When Ga1 La2 Ni6 Si1 (C2/m) is calculated with r2SCAN, the Ga quadrupolar coupling constant CQ (absolute value) is 37.3 MHz, the highest Ga NQR frequency is 19.1 MHz, the Vzz at the Si nucleus is -2.97 ×10²¹ V/m² and the EFG asymmetry parameter η at the Si site is 0.81.
We ran r²SCAN+rVV10 on HF (Cmcm) and found that its conduction-band density-of-states effective mass is 0.59 m0, its effective conduction band density of states (300 K) is 1.1e+19 cm⁻³, its energy of the next conduction band above the lowest one is 3.35 eV, its hole effective mass is 2.7 m0, its m*_DOS,h is 7.4 m0 and its valence-band effective DOS at 300 K is 5.1e+20 cm⁻³.